First-principles data

SrNiO2 in P4/mmm | optB88-vdW | density of states within about 0.2 eV of the Fermi level: 0.643 states/eV per atom | mean Fermi velocity: 2.364 10⁵ m/s | spin polarisation near the Fermi level: -54.70 % | largest spin moment on one atom: 0.395 μB
LuF₃ (lutetium trifluoride) in P6₃/mmc | r2SCAN (remark: doubtful: two programs disagree under PBEsol) | hole mass (harmonic mean over directions): 2.414 m_e
Mg2CdZnO4 in P3m1 | HISS | mean electron mass: 0.41 electron masses
LiB in P63/mmc | LDA | volume: 10.3 Å³ per atom
Sc₂Sr₂O₅ in P4/mmm | rigid-ion Morse (force field) | bulk modulus: 119 GPa
Ca₃PSb in Pmmn | PBEsol | median energy of the optical transitions: 2.981 eV | hole mass (harmonic mean over directions): 0.432 m_e | shear modulus (Hill average): 27.66 GPa | Young's modulus (Hill average): 68.73 GPa | Poisson's ratio (Hill average): 0.243
CuCa₃N₂O in P4/mmm, +2% strain applied along the [001] axis | PBEsol | volume: 14.7 Å³ per atom
HfRh5 in Cmmm, +0.5% biaxial strain in the (001) plane | HSE12s | computed band gap: 0.00 eV
Al₃Ni₂CoRu₂ in R3m, +2% strain applied along the [11̄00] axis | r2SCAN | net moment: 0.36 μB per atom
Pb₃MgSe₄ in P4̄3m | HSE06 | computed band gap: 1.39 eV
Pt₂La₃CaSi₂ in P1 | PET-MAD-S 1.6 (machine-learned potential) | volume: 25.3 Å³ per atom
C₄₂H₂₄N₁₆S₂ in P1̄ | HSE06+D3(BJ) | energy of formation: 0.17 eV per atom